Calculated properties

Compound	Symmetry	System	Functional	Remark	Result
amorphous In-Zn oxide (In:Zn = 1:5)	-	O atom (neighbours Zn at 1.98 Å (which has 4 O), Zn at 1.98 Å (5 O), Zn at 2.10 Å (4 O), In at 2.22 Å (5 O)), defect-free, quenched sample 1, 1 eV broadening, energy scale calibrated to ZnO's measured peak	r2SCAN with half a core hole	such values missed their lab check; a learned potential made the glass	leading-edge position of the O K-edge XAS at σ_abs = 0.25 Mb 531.57 eV; O K-edge absorption centroid position in the 528–548 eV window 538.62 eV; O K-edge NEXAFS peak position (1st of 3) 534.8 eV; O K-edge XAS peak position (peak 2 of 3) 540.2 eV; oxygen K-edge NEXAFS peak position (3rd peak out of 3) 543.0 eV
Ru	P63/mmc	randomly placed Re atoms on Ru sites, 6.2 per 100 lattice sites, atoms at rest, averaged over directions	PBEsol + Kubo-Greenwood	-	ρ0 3.5 uOhm cm; specific residual resistivity of the defects ρ0/c 0.56 μΩ cm per % of sites
PdSi	Pnma	Si vacancy	r²SCAN	not checked against measurements	ΔVm (b axis) 1.5 Å3; attempt frequency for hops along the b axis (Vineyard theory) 9.2 THz
SiHSiH adsorbed on Ir(100)	-	-	rev-vdW-DF2	this method missed its lab check; some starts fell apart, so it may be short-lived	formation energy (reference species: SiH4(g), H2(g)) -3.51 eV
magnesium aluminum oxide spinel	#227	Pd(Al) defect	r²SCAN	the spin is unsure	m_loc(Pd), q = -1, PAW-sphere projection 1.31 μ_B; m_loc(Pd), q = -2, PAW-sphere projection 0.76 μ_B
HfO2:Al,P (3.12 and 3.12 cat%, respectively) in the monoclinic P21/c phase	-	0 GPa, Hf30AlPO64 quasirandom supercell, single configuration	r²SCAN	not checked against measurements; a more distorted form of the stress-free polar phase is lower	total energy difference with respect to the polar Pca2_1 polymorph -60.9 meV per formula unit
neutral complex [Ba(HO2)(OH)(H2O)6] in water	-	distorted square antiprismatic, singlet, ligand bound by 1 OH, protonated at coordinated O; ligand, in any protonation state: peroxide	ωB97M-V/SMD//B3LYP-D4 with no outer waters	-	Wiberg bond order from Ba to the ligand's OH 0.04; barium–hydroxo Wiberg bond order (WBO) 0.06; highest WBI among the Ba–H2O bonds 0.04
gas-phase formation of SiCl2(OH)2 and H2 from SiHCl2OH and H2O by protonolysis	-	-	transition-state theory with Eckart tunneling on ωB97M-V//ωB97X-D3(BJ)	this method missed its lab check on rates	log10 of the per-collision reaction probability at 100 °C in the high-pressure limit -22.6; log10 of the per-collision reaction probability at 200 °C in the high-pressure limit -19.0; log10 of the per-collision reaction probability at 300 °C in the high-pressure limit -16.6; log10 of the per-collision reaction probability at 400 °C in the high-pressure limit -14.8
Se vacancy decorated with N near the amorphous Al2O3/monolayer WSe2 interface	-	within 1L WSe2, 1.6 Å away from interface no. 1	r2SCAN+rVV10	one site in one model; includes a wider rearrangement of the stack; not checked against measurements	passivation reaction energy (exothermic negative), exchanging atoms with N2 gas molecules, Fermi level at mid-gap of monolayer WSe2 -2.24 eV; passivation reaction energy (negative if exothermic) from NH3, releasing 3/2 H2 (Fermi level at mid-gap of monolayer WSe2) -1.25 eV
*AlH(CH3)2Cl + *NiCl → *AlH(CH3)Cl + *Ni(CH3)Cl on Al-terminated NiAl(100)	-	-	r2SCAN+rVV10//rev-vdW-DF2	the same calculation in rev-vdW-DF2 missed its lab check; a bond is so stretched that an adsorbate may be little more than its pieces	energy barrier measured from the isolated adsorbed reactants 0.49 eV
a Si vacancy near the interface of HfO2/SiO2 on Si(110)	-	4.4 Å into the Si from interface 4, the lower (110) face of Si against SiO2, at a site bonded to 4 Si	HSE	one site in one model	net spin moment of the cell at charge +2 0.00 μ_B; d_min(Si–Si) across the vacancy, q = +2 2.89 angstrom
V_O–N complex near the a-Al2O3/β-Ga2O3(-201) interface	-	d_int = 0.7 Å (in a-Al2O3, from interface #2)	r²SCAN	one site in one model; a metastable level in HSE06; the defect moves or rebonds away from this site; includes a wider rearrangement of the stack; an unsure charge correction; the same calculation in HSE06 missed its lab check	(+4/+3) defect level above EV of β-Ga2O3 1.18 eV
bare Mo(110)	-	band of the antisymmetric Mo-O stretch of O bonded to C and three Mo (one mode per cell) at the reacting site before the step OMe* → O* + CH3* (earlier: OMe is adsorbed alone), 1.1 nm² cell	r2SCAN+rVV10	-	average bond length for the stretching mode 2.211 angstrom; bond-projected interatomic force constant in Cartesian coordinates 4.2 eV/Å²; share of the assigned vibration in the band 70 %
an O vacancy with added S near the interface of Al2O3 on GaN(0001)	-	0.8 Å into the amorphous Al2O3 from interface 1, the Ga face, (0001), of GaN against Al2O3	HSE	one site in one model; a metastable level; this method missed its lab check	+1/0 trap level above the GaN valence band edge 0.09 eV
amorphous gallium zinc oxide with an atomic Ga:Zn ratio of 1:5	-	Ga atom (neighbours O at 1.80, 1.85, 1.88 and 1.90 Å; nearest metal Zn at 3.07 Å; 2.41 Å from the defect) at interstitial H (charge +1; as a hydroxyl; nearest metals Ga at 2.4 Å, Zn at 2.4 Å, Zn at 2.5 Å, Ga at 2.6 Å and Zn at 2.7 Å)	LAK ΔSCF on r2SCAN geometries	not checked against measurements; a learned potential made the glass; without the cell's charged background, about 0.2 eV higher per unit of positive charge	EB(Ga 2p) − ⟨EB(Ga 2p, defect-free film)⟩ 0.36 eV
Cu(111) substrate under thermal ALD of Cu (Cu(hfac)(cod) dose, then SiH(CH3)3)	-	doses: 10 Pa for 2 s then 100 Pa for 10 s, with 5 s purges, cod: 1,5-cyclooctadiene, hfac: hexafluoroacetylacetonate	a mean-field microkinetic model on r2SCAN+rVV10//rev-vdW-DF2 (worse than guessing on published processes)	this model missed its lab check; the precursor already loosens a ligand as it lands; the model has no sink for the precursor's carbon, so any that stays limits growth; unlimited, CVD-like growth from an endless supply of gas; not yet steady	net GPC (Cu, 100 °C) 2.0 atoms/nm²
α-Al2O3	R-3c	N on O's site next to Y on Al's site, charge 0, spin 1/2, about C1 symmetry, nucleus: Al with 5 O at 1.86 to 2.01 Å and 1 N at 1.99 Å, 1.99 Å from the atom with the most spin	DD-PBE0 on HSE06 geometries	the isotropic part lacks core polarization	²⁷Al isotropic hyperfine coupling constant -15.0 MHz; b(²⁷Al) = (A∥ − A_iso)/2 1.65 MHz
HfZrO4 (HZO)	#65	Pd(Hf) defect, μi = μi(pure element) for every species	rev-vdW-DF2 with HSE06 band edges	not checked against measurements	formation energy (EF = Eg/2) 9.90 eV; thermodynamically stable charge state at EF = E_VBM + Eg/2 -1 e
reaction TaF* → Ta* + F* on Al-terminated Al3Ta(110) precovered with 9.3 C per nm²	-	cell cross-section 1.4 nm^2	rev-vdW-DF2	this method missed its lab check on clean surfaces' barriers; the surface itself rearranges; the layer rearranges into a lower form than its reference; an adsorbed state may be short-lived; the layer has a lower arrangement that the search missed; the barrier may be too high, as the path starts above the reactants' lowest state; the saddle has no imaginary mode on a rigid slab; counts from the reactant's rearranged layer; the top may be too high, as its layer is in a higher form than the reactant's; the search may have missed a lower arrangement of the layer; may include a further rebuilding of the surface; the barrier may be too low, as DFT didn't follow the whole path	ETS − EIS, with the adsorbed reactant as initial state 1.63 eV
amorphous HfO2 with 6.7 OH per nm²	-	Cl atom (bonded to Al, and to Hf of the surface) of intact adsorbed AlMeCl2, coverage 0.84 per nm²	r2SCAN on r2SCAN+rVV10 geometries	one small patch, and a learned potential made the glass; partly dissociated, with a bond stretched by over 18%	Bader atomic charge q(Cl) in the electronic ground state -0.77 e; Bader atomic charge q(Cl) in the core-hole final state, hole charge counted 0.00 e; Bader electrons gained by the adsorbate upon core-hole creation (overestimates the charge transfer) 0.17
the reaction Rh(hfac)(CO)2* → Rh(CF3C(O)CC(CF3)O)(CO)2* + H* on Rh(100)	-	hfac: hexafluoroacetylacetonate	optB88-vdW//rev-vdW-DF2	this method puts whole depositions too far uphill	ΔE_rxn (species adsorbed separately) 0.40 eV
a-InGaZnO4 (6.9 OH/nm²)	-	band of the Hf-Cl stretch of Cl bonded to Hf (mixed with the motion of the slab's own bonds; one mode per cell) at the reacting site before the step O-HfCl3* + H2O → O-HfCl2(OH)* + HCl (earlier: HfCl4 binds at O-H and loses Cl as HCl), supercell cross-section 1.2 nm²	r2SCAN+rVV10	such values missed their lab check in r2SCAN+rVV10; one small patch, and a learned potential made the glass; other bonds also changed, which the equation doesn't show; less sure, as it couples to atoms that were held	harmonic vibrational wavenumber ν̃ 391 cm^-1; harmonic wavenumber ν̃ of the deuterated analogue (D instead of H) 391 cm^-1
CF2C(O)CC(CF3)O(ads) → CF2C(O)CC(CF2)O(ads) + F(ads) on Al/Cu-terminated η2-CuAl(001) in the b < c < a axis setting	-	-	optB88-vdW//rev-vdW-DF2	the same calculation in rev-vdW-DF2 missed its lab check	ETS − EIS, with the adsorbed reactant as initial state 0.40 eV
Ti-substituted Hf0.5Zr0.5O2 (monoclinic, P21/c) with a Ti cation fraction of 12.5%	-	film constrained in plane to the (001) net of the polar phase, biaxially strained by -2%, own lowest-energy orientation, alloy modeled by one Hf14Zr14Ti4O64 SQS	DFT-LDA	not checked against measurements	smallest pseudocubic lattice constant 4.854 angstrom; pseudocubic lattice parameter bpc, with apc ≤ bpc ≤ cpc 5.068 angstrom; maximum pseudocubic lattice parameter 5.270 angstrom